Computed values

Task: estimate the MACE-MPA-0 (machine-learned potential) result for Cd2 Hg1 Te6 Zn3 [P3m1, #156].
Answer: E_form -0.43 eV per atom